Simulation summary

| Formula | Case | Method | Remark | Transition-state energy (relative to the separated reactants) [eV] | Activation barrier (from the adsorbed state) [eV] | Shift of the transition-state energy by the inhibitor (inhibited less uninhibited surface, each at its best site) [eV] |
|---|---|---|---|---|---|---|
| amorphous Si3N4 with 4.3 NH2 and 4.3 NH per 100 Å² of surface | reaction RuO4 → RuO4* (in which the surface's Si-N bond parts) at a full inhibitor layer of CF3COOH (bound by CF3COOH + NH2* → C2O2F3* + NH3; 3.4 per nm²), less one molecule per cell,, 1.16 nm² cell | optB88-vdW//r2SCAN+rVV10 | not checked against measurements; a lower path may exist; a structure isn't fully relaxed; from a constrained structure, not a true saddle; its edge-sharing tetrahedra may be unusually reactive; one patch of a glass that a learned potential made; the slab has a lower form | 4.08 | 4.72 | 3.89 |